Relaxed structures from a DFT study of Bi on Zn's site in MgZn7Se8 (F-43m)

They can include metastable forms and reference structures, such as a clean host or a free molecule. Learned potentials proposed many of the starting structures, and made any amorphous part.

A periodic cell (BiMg4Se32Zn27, charge +3), relaxed in r2SCAN:
64
Lattice="0 11.4043 0 -11.4043 0 0 0 0 11.4043" pbc="T T T"
Zn -8.573 2.831 0.028
Zn -0.025 5.726 0.001
Zn -5.679 11.382 0.004
Se -4.258 1.417 1.405
Se -7.159 4.247 1.439
Se -1.422 4.255 1.42
Se -9.989 7.146 1.403
Se -4.231 7.175 1.417
Se -7.154 9.982 1.414
Se -1.45 9.956 1.447
Se -9.953 1.452 1.458
Zn -5.77 2.76 2.744
Zn -8.654 5.628 2.744
Zn -2.745 5.816 2.739
Zn -5.592 8.664 2.737
Zn -8.572 0.017 2.838
Zn -2.823 0.001 2.82
Zn -11.387 2.831 2.839
Zn -11.402 8.582 2.818
Se -7.206 7.259 4.144
Se -7.158 1.454 4.24
Se -9.955 4.246 4.244
Se -4.145 4.2 4.151
Se -1.416 7.17 4.226
Se -4.236 9.988 4.226
Se -1.415 1.423 4.252
Se -9.982 9.991 4.252
Zn -8.671 2.733 5.623
Zn -2.751 8.653 5.573
Mg -5.706 0.005 5.699
Mg -11.402 5.701 5.701
Bi -5.754 5.656 5.734
Zn -0.018 11.388 5.678
Zn -2.749 2.748 5.779
Zn -8.654 8.652 5.773
Se -10.013 1.391 7.149
Se -1.426 9.974 7.134
Se -4.242 1.441 7.16
Se -1.44 4.241 7.157
Se -9.957 7.158 7.158
Se -4.156 7.242 7.194
Se -7.162 9.962 7.154
Se -7.304 4.098 7.314
Zn -2.829 0.007 8.567
Zn -0.027 2.825 8.566
Zn -2.747 5.624 8.646
Zn -11.386 8.57 8.563
Zn -5.772 8.654 8.637
Zn -8.576 11.376 8.564
Zn -5.612 2.73 8.675
Zn -8.673 5.787 8.677
Se -1.459 1.45 9.947
Se -9.953 9.945 9.947
Se -7.16 1.395 10.004
Se -10.011 4.244 10.007
Se -4.239 4.245 9.959
Se -7.154 7.163 9.951
Se -1.416 7.155 9.971
Se -4.252 9.988 9.974
Mg -11.401 0.002 11.398
Zn -2.837 2.826 11.39
Mg -5.701 5.704 11.4
Zn -8.578 8.557 11.38
Zn -2.822 8.582 11.399

A periodic cell (BiMg4Se32Zn27, charge +1), relaxed in r2SCAN:
64
Lattice="0 11.4043 0 -11.4043 0 0 0 0 11.4043" pbc="T T T"
Zn -2.853 8.551 0.007
Se -4.265 1.392 1.397
Se -9.956 1.45 1.446
Se -7.172 4.235 1.438
Se -1.406 4.261 1.391
Se -10.015 7.142 1.395
Se -1.463 9.944 1.448
Se -7.146 10 1.389
Se -4.252 7.153 1.454
Zn -5.756 2.756 2.761
Zn -0.011 2.831 2.832
Zn -8.648 5.656 2.76
Zn -2.797 5.713 2.782
Zn -0.029 8.547 2.842
Zn -5.69 8.612 2.779
Zn -8.578 11.392 2.83
Zn -2.857 11.38 2.843
Se -4.101 4.046 4.082
Se -7.36 7.311 4.078
Se -7.177 1.434 4.229
Se -9.968 4.231 4.228
Se -1.472 7.151 4.241
Se -4.253 9.935 4.241
Se -10.017 9.994 4.25
Se -1.412 1.392 4.251
Zn -8.631 2.775 5.651
Zn -2.78 2.757 5.737
Bi -5.682 5.726 5.669
Mg -0.006 5.696 5.691
Zn -8.649 8.627 5.735
Zn -2.793 8.612 5.683
Mg -5.709 11.399 5.691
Zn -0.005 11.403 5.688
Se -10.001 1.404 7.13
Se -1.402 10.003 7.132
Se -4.247 1.436 7.159
Se -1.458 4.239 7.152
Se -9.967 7.157 7.157
Se -7.165 9.947 7.152
Se -7.289 4.114 7.273
Se -4.092 7.312 7.349
Zn -0.014 2.837 8.55
Zn -8.567 11.392 8.549
Zn -5.665 2.776 8.617
Zn -8.628 5.737 8.616
Zn -2.775 5.658 8.636
Zn -5.747 8.629 8.636
Zn -0.005 8.557 8.557
Zn -2.846 11.397 8.56
Se -1.461 1.452 9.94
Se -9.952 9.944 9.938
Se -7.147 1.403 9.984
Se -4.245 4.234 9.954
Se -10.004 4.258 9.984
Se -1.404 7.141 10.002
Se -7.171 7.158 9.954
Se -4.265 10 10.003
Zn -5.706 0 11.395
Zn -8.573 2.834 11.395
Zn -2.848 2.832 11.399
Mg -5.708 5.697 11.4
Zn -0.003 5.699 11.396
Zn -8.573 8.556 11.396
Mg -0.006 11.398 11.394

A periodic cell (BiMg4Se32Zn27, charge -1), relaxed in r2SCAN with forces of up to 0.14 eV/Å left:
64
Lattice="0 11.4043 0 -11.4043 0 0 0 0 11.4043" pbc="T T T"
Zn -2.842 2.822 0.012
Zn -8.584 8.567 0.011
Zn -2.852 8.557 0.034
Se -4.283 1.377 1.381
Se -9.948 1.457 1.449
Se -7.176 4.23 1.416
Se -1.391 4.274 1.367
Se -10.027 7.124 1.381
Se -7.134 10.012 1.371
Se -4.251 7.154 1.48
Se -1.456 9.951 1.472
Zn -5.746 2.817 2.836
Zn -0.044 2.827 2.831
Zn -8.59 5.662 2.833
Zn -2.77 5.72 2.812
Zn -5.688 8.634 2.814
Zn -8.579 11.362 2.833
Zn -0.01 8.528 2.853
Zn -2.877 11.397 2.854
Se -3.935 3.963 4.022
Se -7.435 7.459 4.032
Se -7.166 1.381 4.209
Se -10.023 4.241 4.208
Se -1.398 1.369 4.278
Se -1.472 7.18 4.264
Se -4.226 9.934 4.264
Se -10.035 10.003 4.278
Bi -6.201 5.19 5.15
Zn -8.465 2.942 5.589
Zn -11.389 0.013 5.728
Mg -0.018 5.707 5.707
Mg -5.699 11.388 5.707
Zn -2.746 2.782 5.779
Zn -2.873 8.534 5.794
Zn -8.623 8.659 5.781
Se -9.956 1.45 7.077
Se -1.407 9.999 7.133
Se -4.232 1.446 7.185
Se -1.455 4.266 7.203
Se -9.96 7.173 7.185
Se -4.238 7.171 7.206
Se -7.14 9.952 7.203
Se -7.325 4.079 7.459
Zn -8.564 0.032 8.527
Zn -11.372 2.844 8.526
Zn -2.859 5.793 8.574
Zn -5.613 8.551 8.575
Zn -0.019 8.579 8.572
Zn -2.825 11.389 8.575
Zn -5.638 2.812 8.661
Zn -8.591 5.77 8.659
Se -1.435 1.466 9.932
Se -9.943 9.97 9.932
Se -7.128 1.389 10.001
Se -10.014 4.28 9.998
Se -4.195 4.253 9.974
Se -7.153 7.213 9.974
Se -1.42 7.166 10.003
Se -4.24 9.989 10.003
Zn -8.565 2.842 11.371
Mg -5.706 5.701 11.39
Zn -0.019 5.723 11.374
Zn -5.685 11.383 11.376
Mg -0.004 11.403 11.402

A periodic cell (BiMg4Se32Zn27, atomic moments summing to 0.7 μB), relaxed in r2SCAN with forces of up to 0.18 eV/Å left:
64
Lattice="0 11.4043 0 -11.4043 0 0 0 0 11.4043" pbc="T T T"
Zn -2.872 2.816 0.006
Zn -8.588 8.533 0.005
Zn -2.874 8.53 0.019
Mg -0.017 11.388 0.003
Se -4.293 1.37 1.397
Se -7.187 4.218 1.449
Se -1.388 4.242 1.364
Se -10.034 7.111 1.395
Se -7.164 10.018 1.363
Se -9.96 1.443 1.458
Se -4.266 7.138 1.469
Se -1.478 9.925 1.463
Zn -5.785 2.733 2.783
Zn -0.029 2.817 2.846
Zn -8.671 5.62 2.783
Zn -2.8 5.665 2.78
Zn -5.74 8.605 2.778
Zn -8.588 11.375 2.848
Zn -0.032 8.524 2.852
Zn -2.881 11.37 2.853
Se -4.06 3.953 4.032
Se -7.449 7.344 4.03
Se -7.203 1.422 4.248
Se -9.983 4.202 4.247
Se -1.485 7.136 4.248
Se -4.269 9.918 4.248
Se -1.416 1.366 4.263
Se -10.039 9.988 4.266
Bi -5.292 6.115 5.281
Zn -11.381 0.024 5.704
Zn -2.807 2.73 5.748
Zn -8.561 2.846 5.734
Mg -0.015 5.683 5.705
Zn -8.673 8.596 5.747
Zn -2.8 8.605 5.719
Mg -5.719 11.391 5.704
Se -9.981 1.421 7.138
Se -7.171 4.233 7.146
Se -1.379 10.023 7.138
Se -4.26 1.421 7.184
Se -1.481 4.219 7.167
Se -9.985 7.142 7.181
Se -7.184 9.924 7.164
Se -4.057 7.348 7.429
Zn -5.753 2.845 8.53
Zn -8.557 5.653 8.528
Zn -0.015 2.822 8.56
Zn -0.031 8.539 8.574
Zn -8.582 11.388 8.561
Zn -2.864 11.372 8.574
Zn -2.81 5.631 8.656
Zn -5.774 8.595 8.656
Se -1.475 1.441 9.946
Se -9.966 9.931 9.948
Se -7.153 1.419 9.961
Se -4.27 4.202 9.96
Se -9.984 4.254 9.959
Se -7.2 7.132 9.963
Se -1.416 7.114 10.022
Se -4.289 9.987 10.021
Zn -5.73 0.014 11.371
Zn -8.583 2.823 11.39
Zn -11.391 5.673 11.371
Mg -5.717 5.684 11.402

A periodic cell (BiMg4Se32Zn27, charge +2, atomic moments summing to 0.7 μB), relaxed in r2SCAN:
64
Lattice="0 11.4043 0 -11.4043 0 0 0 0 11.4043" pbc="T T T"
Zn -8.571 2.832 0.017
Zn -0.013 5.717 0.002
Zn -5.687 11.39 0.004
Se -4.255 1.407 1.4
Se -7.162 4.242 1.447
Se -1.405 4.258 1.402
Se -9.998 7.149 1.398
Se -4.233 7.173 1.435
Se -7.148 9.996 1.4
Se -1.45 9.954 1.446
Se -9.951 1.454 1.456
Zn -8.57 0.008 2.832
Zn -11.395 2.834 2.834
Zn -5.749 2.763 2.755
Zn -8.645 5.653 2.754
Zn -2.757 5.772 2.75
Zn -5.635 8.648 2.751
Zn -0.004 8.575 2.825
Zn -2.829 11.4 2.825
Se -4.122 4.148 4.121
Se -7.259 7.281 4.119
Se -1.404 1.409 4.25
Se -7.163 1.454 4.234
Se -9.95 4.241 4.235
Se -1.438 7.169 4.228
Se -9.995 10 4.25
Se -4.235 9.965 4.228
Zn -8.661 2.743 5.645
Zn -2.76 8.644 5.625
Mg -5.701 0.003 5.697
Zn -2.758 2.76 5.748
Mg -11.402 5.704 5.698
Bi -5.728 5.678 5.72
Zn -8.644 8.645 5.747
Zn -0.015 11.39 5.682
Se -10.016 1.387 7.143
Se -1.409 9.993 7.14
Se -4.238 1.454 7.161
Se -1.45 4.241 7.158
Se -9.949 7.164 7.16
Se -7.162 9.953 7.157
Se -7.307 4.095 7.307
Se -4.125 7.277 7.251
Zn -2.837 0.005 8.563
Zn -0.02 2.829 8.566
Zn -2.757 5.653 8.639
Zn -11.396 8.565 8.563
Zn -5.749 8.646 8.636
Zn -8.574 11.382 8.565
Zn -5.644 2.743 8.662
Zn -8.661 5.755 8.659
Se -1.459 1.452 9.945
Se -4.236 4.241 9.95
Se -7.162 7.166 9.946
Se -9.953 9.945 9.945
Se -7.152 1.388 10.01
Se -10.016 4.251 10.011
Se -1.405 7.152 9.989
Se -4.253 9.999 9.989
Mg -11.401 0.003 11.398
Zn -2.835 2.831 11.394
Mg -5.7 5.705 11.4
Zn -8.573 8.565 11.389
Zn -2.828 8.577 11.402

A periodic cell (BiMg4Se32Zn27, charge +3), relaxed in r2SCAN:
64
Lattice="0 11.4043 0 -11.4043 0 0 0 0 11.4043" pbc="T T T"
Se -1.529 4.439 1.272
Se -9.803 1.387 1.362
Se -4.274 1.433 1.433
Se -7.141 4.255 1.45
Se -9.977 7.169 1.408
Se -4.253 7.193 1.432
Se -7.117 9.979 1.403
Se -1.456 9.963 1.461
Zn -8.474 5.803 2.747
Zn -5.72 2.839 2.845
Zn -5.725 8.539 2.83
Zn -0.027 8.552 2.841
Zn -2.954 11.301 2.805
Bi -0.07 2.823 2.872
Zn -2.952 5.791 2.905
Zn -8.472 11.298 2.933
Se -7.16 1.458 4.245
Se -1.461 7.164 4.232
Se -9.812 4.337 4.312
Se -4.284 4.263 4.266
Se -7.12 7.128 4.286
Se -9.981 9.948 4.28
Se -4.277 9.894 4.262
Se -1.582 1.244 4.473
Zn -5.685 5.708 5.707
Zn -2.863 8.521 5.712
Zn -8.526 8.554 5.725
Mg -5.702 11.397 5.708
Zn -8.472 2.771 5.805
Zn -2.958 2.914 5.812
Mg -0.036 5.771 5.756
Zn -11.31 11.291 5.818
Se -7.119 4.303 7.125
Se -4.284 7.133 7.126
Se -9.976 1.423 7.159
Se -4.27 1.437 7.211
Se -1.456 4.249 7.154
Se -9.92 7.174 7.164
Se -7.147 9.948 7.159
Se -1.454 9.952 7.155
Zn -2.863 5.714 8.525
Zn -5.705 8.555 8.546
Zn -5.726 2.873 8.556
Zn -0.025 2.855 8.551
Zn -8.528 5.73 8.551
Zn -11.37 8.539 8.558
Zn -8.525 11.38 8.552
Zn -2.857 11.393 8.588
Se -1.459 1.472 9.946
Se -9.976 4.293 9.941
Se -4.256 4.271 9.907
Se -7.149 7.175 9.934
Se -9.922 9.939 9.925
Se -7.113 1.415 9.979
Se -1.455 7.156 9.958
Se -4.282 9.977 9.973
Zn -2.946 2.807 11.313
Zn -8.468 2.953 11.301
Zn -11.314 5.806 11.298
Mg -0.031 11.348 11.332
Mg -5.695 5.722 11.381
Zn -8.529 8.556 11.374
Zn -2.863 8.585 11.401
Zn -5.681 11.39 11.398

A periodic cell (BiMg4Se32Zn27, charge +1), relaxed in r2SCAN with forces of up to 0.14 eV/Å left:
64
Lattice="0 11.4043 0 -11.4043 0 0 0 0 11.4043" pbc="T T T"
Se -1.647 4.471 1.226
Se -9.734 1.239 1.262
Se -4.29 1.418 1.421
Se -9.976 7.123 1.419
Se -4.262 7.195 1.423
Se -7.093 9.942 1.401
Se -7.168 4.235 1.456
Se -1.461 9.934 1.454
Bi -11.382 2.872 2.802
Zn -8.482 5.771 2.823
Zn -0.002 8.54 2.844
Zn -5.68 8.556 2.833
Zn -2.913 11.34 2.815
Zn -5.72 2.837 2.851
Zn -2.952 5.779 2.88
Zn -8.466 11.297 2.89
Se -7.171 1.452 4.247
Se -1.466 7.157 4.231
Se -4.25 9.923 4.249
Se -4.294 4.274 4.271
Se -7.086 7.156 4.27
Se -9.969 9.952 4.279
Se -1.56 1.283 4.418
Se -9.754 4.408 4.442
Zn -5.694 5.72 5.71
Zn -8.525 8.538 5.715
Zn -2.85 8.546 5.706
Mg -5.694 11.399 5.698
Zn -8.472 2.807 5.808
Zn -2.914 2.89 5.76
Mg -0.032 5.77 5.768
Zn -11.364 11.331 5.762
Se -9.974 1.411 7.142
Se -7.088 4.293 7.149
Se -4.27 7.137 7.119
Se -1.423 9.955 7.136
Se -4.241 1.438 7.17
Se -1.459 4.24 7.167
Se -9.91 7.166 7.18
Se -7.143 9.941 7.152
Zn -5.681 2.847 8.527
Zn -2.856 5.723 8.539
Zn -11.377 8.55 8.531
Zn -5.698 8.545 8.547
Zn -0.008 2.839 8.559
Zn -8.532 5.696 8.57
Zn -8.527 11.379 8.551
Zn -2.844 11.386 8.551
Se -7.081 1.414 9.932
Se -1.471 1.462 9.947
Se -4.269 4.264 9.897
Se -7.146 7.156 9.939
Se -1.419 7.159 9.932
Se -9.914 9.91 9.916
Se -9.979 4.27 9.97
Se -4.271 9.976 9.96
Zn -2.955 2.821 11.323
Zn -8.47 2.873 11.309
Zn -11.381 5.765 11.327
Mg -0.029 11.32 11.319
Mg -5.704 5.697 11.399
Zn -8.537 8.528 11.391
Zn -2.849 8.556 11.372
Zn -5.696 11.383 11.382

A periodic cell (BiMg4Se32Zn27, charge -1), relaxed in r2SCAN with forces of up to 0.21 eV/Å left:
64
Lattice="0 11.4043 0 -11.4043 0 0 0 0 11.4043" pbc="T T T"
Zn -8.592 8.58 0.015
Mg -0.086 0.017 0.051
Se -1.72 4.535 1.163
Se -9.639 1.207 1.277
Se -4.354 1.451 1.361
Se -9.943 7.101 1.449
Se -1.43 9.776 1.411
Se -7.105 9.935 1.437
Se -7.146 4.264 1.472
Se -4.306 7.182 1.46
Bi -0.568 2.295 2.418
Zn -2.628 0.15 2.599
Zn -5.733 2.828 2.857
Zn -8.528 5.687 2.942
Zn -2.918 5.772 2.882
Zn -11.383 8.488 2.882
Zn -5.674 8.586 2.883
Zn -8.447 11.338 2.944
Se -4.164 10.002 4.121
Se -7.141 1.462 4.305
Se -9.88 4.267 4.274
Se -4.282 4.274 4.294
Se -1.459 7.138 4.277
Se -7.095 7.163 4.289
Se -9.969 9.965 4.305
Se -1.673 1.142 4.701
Zn -8.549 2.944 5.713
Mg -11.325 5.678 5.685
Zn -5.702 5.73 5.716
Zn -8.528 8.543 5.729
Zn -2.874 8.607 5.652
Mg -5.627 11.365 5.659
Zn -2.896 2.901 5.818
Zn -11.314 11.351 5.846
Se -7.122 4.323 7.145
Se -4.274 7.173 7.108
Se -7.147 9.968 7.149
Se -9.922 1.45 7.162
Se -4.297 1.453 7.206
Se -1.435 4.279 7.173
Se -9.928 7.169 7.177
Se -1.418 9.922 7.171
Zn -0.017 2.829 8.548
Zn -5.757 2.854 8.523
Zn -2.851 5.735 8.519
Zn -5.727 8.558 8.547
Zn -2.868 11.379 8.531
Zn -8.559 5.718 8.581
Zn -11.378 8.539 8.571
Zn -8.554 11.387 8.581
Se -4.324 4.294 9.837
Se -7.116 1.424 9.947
Se -1.502 1.465 9.913
Se -1.422 7.134 9.932
Se -9.983 4.267 9.993
Se -7.183 7.191 9.956
Se -9.98 9.957 9.951
Se -4.289 9.967 9.98
Zn -2.979 2.869 11.291
Zn -8.481 2.884 11.383
Mg -5.718 5.71 11.391
Zn -11.379 5.759 11.377
Zn -2.885 8.481 11.371
Zn -5.748 11.384 11.397

A periodic cell (BiMg4Se32Zn27, atomic moments summing to 0.7 μB), relaxed in r2SCAN with forces of up to 0.12 eV/Å left:
64
Lattice="0 11.4043 0 -11.4043 0 0 0 0 11.4043" pbc="T T T"
Zn -5.693 0.003 0.001
Zn -2.834 8.575 -0.001
Se -1.716 4.6 1.182
Se -9.586 1.192 1.25
Se -4.274 1.437 1.427
Se -9.964 7.133 1.433
Se -4.272 7.216 1.441
Se -7.085 9.939 1.409
Se -7.137 4.264 1.458
Se -1.445 9.948 1.473
Bi -0.409 2.451 2.384
Zn -5.712 2.849 2.853
Zn -8.566 5.675 2.884
Zn -2.948 5.811 2.917
Zn -11.402 8.541 2.856
Zn -5.737 8.519 2.852
Zn -8.42 11.304 2.941
Zn -2.927 11.327 2.853
Se -9.922 4.224 4.24
Se -7.132 1.466 4.278
Se -4.288 4.286 4.297
Se -7.14 7.118 4.279
Se -1.457 7.177 4.269
Se -4.293 9.883 4.258
Se -9.967 9.967 4.298
Se -1.648 1.2 4.543
Zn -8.569 2.879 5.697
Mg -11.366 5.673 5.665
Zn -5.731 5.711 5.721
Zn -8.545 8.527 5.724
Zn -2.857 8.561 5.732
Mg -5.683 11.395 5.72
Zn -2.913 2.897 5.801
Zn -11.356 11.341 5.804
Se -7.151 4.288 7.128
Se -4.294 7.14 7.127
Se -9.956 1.427 7.151
Se -4.259 1.446 7.204
Se -1.443 4.266 7.168
Se -9.942 7.136 7.152
Se -7.158 9.937 7.16
Se -1.432 9.958 7.17
Zn -5.737 2.857 8.511
Zn -2.851 5.733 8.536
Zn -11.386 8.529 8.52
Zn -2.835 0.01 8.583
Zn -0.002 2.85 8.555
Zn -8.56 5.707 8.568
Zn -5.71 8.559 8.567
Zn -8.541 11.382 8.569
Se -7.081 1.415 9.935
Se -4.308 4.277 9.856
Se -7.17 7.169 9.946
Se -1.431 7.178 9.933
Se -9.951 9.911 9.907
Se -1.459 1.489 9.966
Se -9.978 4.276 9.997
Se -4.268 9.986 9.978
Zn -8.444 2.887 11.342
Zn -2.958 2.887 11.323
Zn -11.378 5.798 11.345
Mg -5.692 5.721 11.393
Zn -8.565 8.56 11.397
Mg -11.393 11.378 11.375

A periodic cell (BiMg4Se32Zn27, charge +2, atomic moments summing to 0.7 μB), relaxed in r2SCAN with forces of up to 0.11 eV/Å left:
64
Lattice="0 11.4043 0 -11.4043 0 0 0 0 11.4043" pbc="T T T"
Se -9.785 1.348 1.33
Se -1.562 4.448 1.255
Se -4.28 1.431 1.428
Se -7.147 4.254 1.449
Se -9.977 7.16 1.411
Se -4.258 7.196 1.432
Se -7.108 9.969 1.4
Se -1.458 9.954 1.459
Zn -5.711 2.85 2.849
Zn -8.47 5.804 2.764
Zn -5.724 8.542 2.833
Zn -0.019 8.554 2.848
Zn -2.956 11.302 2.802
Bi -0.057 2.826 2.872
Zn -2.948 5.793 2.894
Zn -8.468 11.299 2.914
Se -7.163 1.461 4.241
Se -1.464 7.163 4.236
Se -4.282 4.275 4.27
Se -9.789 4.37 4.35
Se -7.114 7.138 4.287
Se -4.275 9.899 4.259
Se -9.978 9.958 4.281
Se -1.607 1.232 4.474
Zn -5.689 5.715 5.71
Zn -2.863 8.528 5.719
Zn -8.528 8.557 5.724
Mg -5.699 11.403 5.704
Zn -8.471 2.788 5.805
Zn -2.957 2.906 5.807
Mg -0.034 5.772 5.761
Zn -11.337 11.293 5.813
Se -9.978 1.42 7.148
Se -7.11 4.302 7.135
Se -4.283 7.132 7.13
Se -4.273 1.442 7.207
Se -1.459 4.246 7.157
Se -9.92 7.175 7.167
Se -1.444 9.941 7.164
Se -7.146 9.95 7.155
Zn -2.859 5.72 8.532
Zn -5.706 8.558 8.549
Zn -5.724 2.869 8.56
Zn -0.017 2.853 8.553
Zn -8.53 5.728 8.551
Zn -11.374 8.543 8.559
Zn -8.527 11.382 8.55
Zn -2.86 11.387 8.579
Se -1.462 1.467 9.944
Se -9.975 4.291 9.947
Se -4.259 4.268 9.909
Se -7.148 7.168 9.938
Se -9.921 9.937 9.929
Se -7.111 1.414 9.968
Se -1.442 7.157 9.952
Se -4.281 9.975 9.975
Zn -2.947 2.808 11.314
Zn -8.468 2.937 11.303
Zn -11.332 5.805 11.302
Mg -0.032 11.344 11.333
Mg -5.694 5.719 11.387
Zn -8.53 8.555 11.378
Zn -2.858 8.578 11.391
Zn -5.686 11.394 11.393

A periodic cell (BiMg4Se32Zn27, atomic moments summing to 0.7 μB), relaxed in r2SCAN with forces of up to 0.19 eV/Å left:
64
Lattice="0 11.4043 0 -11.4043 0 0 0 0 11.4043" pbc="T T T"
Zn -11.375 5.73 0.02
Mg -5.717 5.721 0.002
Zn -8.588 8.58 0.017
Zn -2.876 8.577 0.014
Zn -5.735 11.385 0.018
Se -4.286 1.395 1.366
Se -9.962 1.471 1.447
Se -7.204 4.265 1.435
Se -1.39 4.282 1.363
Se -9.993 7.156 1.437
Se -7.151 9.984 1.432
Se -4.268 7.186 1.464
Se -1.475 9.963 1.459
Zn -5.795 2.765 2.717
Zn -8.586 0 2.832
Zn -2.881 0.006 2.844
Zn -0.029 2.853 2.827
Zn -2.805 5.731 2.759
Zn -0.03 8.569 2.848
Zn -8.58 5.738 2.861
Zn -5.778 8.539 2.877
Se -4.058 3.988 3.937
Se -7.193 1.464 4.226
Se -9.988 4.256 4.219
Se -1.499 7.176 4.242
Se -4.272 9.959 4.228
Se -1.38 1.371 4.255
Se -7.212 7.162 4.257
Se -9.989 9.981 4.255
Zn -8.658 2.809 5.645
Mg -5.721 0.013 5.694
Zn -2.802 2.774 5.679
Mg -0.018 5.718 5.699
Zn -8.583 8.559 5.677
Zn -2.805 8.671 5.681
Zn -11.368 11.393 5.684
Bi -5.243 5.337 6.063
Se -10.022 1.43 7.132
Se -1.499 4.264 7.145
Se -7.208 9.984 7.149
Se -1.398 10.057 7.136
Se -4.266 1.477 7.152
Se -9.989 7.197 7.161
Se -7.383 4.101 7.309
Se -4.061 7.466 7.409
Zn -0.031 2.88 8.542
Zn -8.588 0.026 8.557
Zn -2.878 0.029 8.558
Zn -5.73 2.805 8.611
Zn -2.798 5.737 8.636
Zn -8.654 5.768 8.601
Zn -0.03 8.587 8.563
Zn -5.8 8.677 8.632
Se -1.476 1.489 9.936
Se -4.266 4.268 9.935
Se -9.963 9.966 9.947
Se -7.16 1.4 10.018
Se -10.018 4.29 9.987
Se -7.197 7.184 9.957
Se -1.385 7.164 10.044
Se -4.291 10.032 10.011
Mg -0.024 0.02 11.396
Zn -8.588 2.864 11.391
Zn -2.875 2.874 11.394

A periodic cell (BiMg4Se32Zn27, charge -1), relaxed in r2SCAN with forces of up to 0.24 eV/Å left:
64
Lattice="0 11.4043 0 -11.4043 0 0 0 0 11.4043" pbc="T T T"
Zn -8.578 8.533 0.026
Zn -5.668 11.375 0.007
Se -4.219 1.372 1.377
Se -9.91 1.46 1.379
Se -7.13 4.173 1.409
Se -1.364 4.235 1.356
Se -10.017 7.08 1.369
Se -4.207 7.103 1.43
Se -1.432 9.91 1.421
Se -7.107 9.966 1.376
Zn -8.595 5.607 2.718
Zn -11.378 2.808 2.794
Zn -5.611 2.805 2.803
Zn -2.819 5.592 2.805
Zn -11.401 8.509 2.818
Zn -5.67 8.532 2.763
Zn -2.828 11.349 2.818
Zn -8.539 11.388 2.757
Se -7.404 7.323 3.99
Se -7.112 1.379 4.146
Se -1.383 1.368 4.208
Se -4.16 4.14 4.153
Se -9.908 4.176 4.211
Se -1.445 7.104 4.195
Se -4.218 9.876 4.215
Se -10.023 10.033 4.18
Zn -8.568 2.649 5.604
Zn -2.808 2.799 5.599
Mg -11.389 5.642 5.659
Zn -2.774 8.523 5.668
Zn -8.66 8.634 5.65
Mg -5.682 11.362 5.672
Zn -0.016 11.376 5.663
Bi -6.174 6.008 6.155
Se -10.01 1.329 7.099
Se -4.159 1.379 7.101
Se -1.423 4.175 7.119
Se -10.04 7.224 7.08
Se -7.138 9.905 7.133
Se -1.387 9.963 7.097
Se -7.365 3.773 7.354
Se -4.012 7.312 7.388
Zn -8.085 6.184 8.066
Zn -8.532 11.366 8.522
Zn -2.769 11.388 8.523
Zn -5.612 2.653 8.557
Zn -11.295 2.881 8.56
Zn -2.732 5.608 8.585
Zn -0.031 8.535 8.567
Zn -5.658 8.63 8.654
Se -1.391 1.456 9.9
Se -4.218 4.173 9.903
Se -9.868 4.36 9.854
Se -9.931 9.91 9.924
Se -7.105 1.326 9.997
Se -1.381 7.084 10.001
Se -7.097 7.222 10.025
Se -4.19 10.034 10.01
Zn -8.572 2.88 11.276
Zn -11.328 5.597 11.31
Zn -2.8 2.805 11.374
Mg -5.673 5.642 11.373
Zn -2.828 8.508 11.388
Mg -11.382 11.383 11.373

A periodic cell (BiMg4Se32Zn27, charge -1), relaxed in r2SCAN with forces of up to 0.14 eV/Å left:
64
Lattice="0 11.4043 0 -11.4043 0 0 0 0 11.4043" pbc="T T T"
Mg -11.398 0.015 0.014
Zn -8.52 2.849 0.021
Zn -2.817 2.833 0.023
Zn -11.379 5.702 0.043
Mg -5.654 5.711 0.001
Zn -8.563 8.598 0.045
Se -4.231 1.377 1.398
Se -1.392 4.269 1.428
Se -9.993 7.146 1.419
Se -1.467 9.938 1.425
Se -7.11 10.048 1.396
Se -9.926 1.468 1.466
Se -7.117 4.236 1.451
Se -4.204 7.159 1.467
Zn -5.624 2.807 2.81
Zn -8.578 5.667 2.765
Zn -5.675 8.601 2.775
Zn -0.032 8.555 2.827
Zn -8.529 0.016 2.859
Zn -11.387 2.851 2.859
Zn -2.874 5.616 2.871
Zn -2.826 11.375 2.852
Se -7.388 7.38 4.025
Se -7.126 1.466 4.228
Se -4.204 4.127 4.19
Se -9.915 4.251 4.237
Se -1.438 7.128 4.211
Se -10.053 10.049 4.222
Se -1.389 1.404 4.254
Se -4.214 9.914 4.266
Zn -2.838 2.813 5.643
Mg -5.667 0.015 5.704
Zn -11.373 0.056 5.705
Zn -8.546 2.817 5.673
Mg -11.379 5.718 5.708
Zn -2.685 8.596 5.691
Zn -8.664 8.666 5.687
Bi -5.916 6.279 6.137
Se -9.965 1.453 7.137
Se -1.403 4.187 7.122
Se -7.246 10.056 7.116
Se -1.325 10.063 7.142
Se -4.194 1.443 7.172
Se -9.933 7.175 7.18
Se -7.269 4.121 7.314
Se -3.746 7.452 7.525
Zn -6.187 8.106 8.097
Zn -8.552 0.065 8.589
Zn -5.639 2.795 8.591
Zn -0.01 2.817 8.568
Zn -2.65 5.616 8.612
Zn -11.384 8.575 8.576
Zn -2.885 11.324 8.616
Zn -8.633 5.673 8.66
Se -1.464 1.436 9.946
Se -4.186 4.242 9.947
Se -4.357 9.923 9.933
Se -7.098 1.433 10.013
Se -10.028 4.221 10.04
Se -7.235 7.125 10.043
Se -1.329 7.134 10.05
Se -9.922 9.982 9.962
Zn -2.893 8.588 11.337
Zn -5.614 11.378 11.356
